Computed values

Q: What does DFT (PBE) give for PdAg3Sn4 in P2/m (remark: doubtful: it includes the strain energy of another functional's geometry)?
A: The E_form is -0.08 eV per atom.